With r²SCAN+rVV10, we obtain for the etch step *RuO3 + *F → RuO3F(g) (the Ru is an adatom, and takes F from the terrace) on Ru(10$\bar{1}$0) whose terrace holds 1.1 F atoms per nm² (simulation cell with a 0.92 nm² cross-section parallel to the surface) (remark: r2SCAN+rVV10's magnetism here may be an artefact) a Bader atomic charge of the reacting fluorine atom in the transition-state structure of -0.65 e.
Calculations on the ligand transfer F* + AlH(CH3)2 → H* + AlF(CH3)2, which hands H to a top Al atom (originally bonded to 2 O and 2 F) on fluorinated α-Al$_{2}$O$_{3}$(0001), θ(F) = 10.2 nm⁻² (simulation cell with a 1.37 nm² cross-section parallel to the surface) with r²SCAN+rVV10 (remark: the saddle may be that of another motion; the starting site has a lower form) yield a Bader atomic charge of the reacting fluorine atom in the transition-state structure of -0.94 e and a Bader atomic charge of the reacting hydrogen atom in the transition-state structure of -0.74 e.
With r²SCAN+rVV10, we obtain for the ligand transfer F* + Hhfac → hfac* + HF, which hands hfac to a top Zr atom (originally bonded to 6 F) on amorphous ZrF$_{4}$ model (simulation cell with a 1.39 nm² cross-section parallel to the surface) (remark: one site of one small amorphous model; the saddle may be that of another motion) a Bader atomic charge of the reacting fluorine atom in the transition-state structure of -0.73 e, a Bader atomic charge of the reacting zirconium atom in the transition-state structure of 2.87 e, a Bader atomic charge of the reacting hydrogen atom in the transition-state structure of 0.77 e and a Bader atomic charge of the reacting oxygen atom in the transition-state structure of -1.21 e.
Calculations on the ligand transfer F* + BBr3 → Br* + BFBr2, which hands Br to a top Ga atom (originally bonded to 5 F) on 5-fold site on the GaF$_{3}$(01$\bar{1}$2) surface (simulation cell with a 2.01 nm² cross-section parallel to the surface) with r²SCAN+rVV10 (remark: the saddle may be that of another motion) yield a Bader atomic charge of the reacting fluorine atom in the transition-state structure of -0.86 e, a Bader atomic charge of the reacting boron atom in the transition-state structure of 1.99 e and a Bader atomic charge of the reacting bromine atom in the transition-state structure of -0.50 e.